Relaxed structures from a DFT study of the reaction IrF* → Ir* + F* on Ir(111) precovered with 16.5 Si per nm²

They can include metastable forms and reference structures, such as a clean host or a free molecule. Learned potentials proposed many of the starting structures, and made any amorphous part.

A slab (Ir96Si17), relaxed in rev-vdW-DF2 with the first 64 atoms held:
113
Lattice="10.9144 0 0 -5.4572 9.4522 0 0 0 30" pbc="T T F"
Ir 1.364 0.788 6
Ir 4.093 0.788 6
Ir 6.822 0.788 6
Ir 9.55 0.788 6
Ir 0 3.151 6
Ir 2.729 3.151 6
Ir 5.457 3.151 6
Ir 8.186 3.151 6
Ir -1.364 5.514 6
Ir 1.364 5.514 6
Ir 4.093 5.514 6
Ir 6.822 5.514 6
Ir -2.729 7.877 6
Ir 0 7.877 6
Ir 2.729 7.877 6
Ir 5.457 7.877 6
Ir 0 0 8.228
Ir 2.729 0 8.228
Ir 5.457 0 8.228
Ir 8.186 0 8.228
Ir -1.364 2.363 8.228
Ir 1.364 2.363 8.228
Ir 4.093 2.363 8.228
Ir 6.822 2.363 8.228
Ir -2.729 4.726 8.228
Ir 0 4.726 8.228
Ir 2.729 4.726 8.228
Ir 5.457 4.726 8.228
Ir -4.093 7.089 8.228
Ir -1.364 7.089 8.228
Ir 1.364 7.089 8.228
Ir 4.093 7.089 8.228
Ir 0 1.575 10.456
Ir 2.729 1.575 10.456
Ir 5.457 1.575 10.456
Ir 8.186 1.575 10.456
Ir -1.364 3.938 10.456
Ir 1.364 3.938 10.456
Ir 4.093 3.938 10.456
Ir 6.822 3.938 10.456
Ir -2.729 6.301 10.456
Ir 0 6.301 10.456
Ir 2.729 6.301 10.456
Ir 5.457 6.301 10.456
Ir -4.093 8.665 10.456
Ir -1.364 8.665 10.456
Ir 1.364 8.665 10.456
Ir 4.093 8.665 10.456
Ir 1.364 0.788 12.684
Ir 4.093 0.788 12.684
Ir 6.822 0.788 12.684
Ir 9.55 0.788 12.684
Ir 0 3.151 12.684
Ir 2.729 3.151 12.684
Ir 5.457 3.151 12.684
Ir 8.186 3.151 12.684
Ir -1.364 5.514 12.684
Ir 1.364 5.514 12.684
Ir 4.093 5.514 12.684
Ir 6.822 5.514 12.684
Ir -2.729 7.877 12.684
Ir 0 7.877 12.684
Ir 2.729 7.877 12.684
Ir 5.457 7.877 12.684
Ir -1.363 2.384 14.888
Ir 1.35 2.366 14.872
Ir 4.095 2.356 14.87
Ir 6.836 2.367 14.873
Ir -2.718 4.716 14.907
Ir -0.012 4.715 14.908
Ir 2.732 4.731 14.933
Ir 5.459 4.734 14.934
Ir -1.362 7.09 14.88
Ir 1.373 7.086 14.931
Ir 4.09 7.078 14.941
Ir 6.814 7.083 14.933
Ir -2.738 9.439 14.889
Ir 0.012 9.438 14.886
Ir 2.732 9.442 14.893
Ir 5.458 9.447 14.889
Ir 0.029 1.56 17.085
Ir 2.758 1.591 17.084
Ir 5.449 1.588 17.079
Ir 8.175 1.561 17.075
Ir 4.105 3.94 17.134
Ir -2.714 6.326 17.104
Ir 0.011 6.325 17.104
Ir 4.104 8.642 17.097
Ir 1.4 3.926 17.21
Ir 6.804 3.927 17.221
Ir -1.351 8.675 17.152
Ir -1.353 3.946 17.32
Ir 2.729 6.291 17.421
Ir 5.488 6.29 17.408
Ir -4.076 8.694 17.37
Ir 1.37 8.693 17.387
Si 4.096 0.917 19.028
Si 9.563 2.033 18.993
Si 0.544 5.111 19.079
Si 7.721 5.086 19.075
Si -2.628 7.73 19.132
Si -0.094 7.727 19.134
Si 2.244 2.738 19.152
Si 5.964 2.721 19.156
Si 4.114 5.164 19.197
Si 2.873 8.149 19.209
Si 5.337 8.158 19.204
Si 0.806 0.871 19.328
Si 7.426 0.872 19.343
Si -1.324 4.102 20.057
Si 5.964 6.168 20.245
Si 2.282 6.165 20.295
Si 4.098 3.146 20.656
